First-principles data

## CaP2GeO6 (No. 148), constrained to the CaB2GeO6 lattice
MACE-MPA-0 (machine-learned potential) results
G_Hill: 23.89 GPa
aggregate Young's modulus Y (VRH): 68.76 GPa
single-crystal elastic constant C11: 349.1 GPa
single-crystal elastic constant C12: 211.2 GPa
single-crystal elastic constant C13: 115.1 GPa
single-crystal elastic constant C33: 214.8 GPa

## cubic KMnCl3, biaxially strained by -3% in the (111) plane
HISS results
electron effective mass m*: 0.36 m0

## V10Ru (C2/m)
PBEsol results
minimum optical phonon frequency ω_min at the Γ point (imaginary modes negative): 175.7 cm⁻¹

## Co4PdPt3 (No. 187)
MACE-MPA-0 (machine-learned potential) results
G_Hill: 89.16 GPa
aggregate Young's modulus Y (VRH): 234.4 GPa
single-crystal elastic constant C11: 352.9 GPa
single-crystal elastic constant C12: 169.9 GPa
single-crystal elastic constant C13: 126.7 GPa
single-crystal elastic constant C33: 348.0 GPa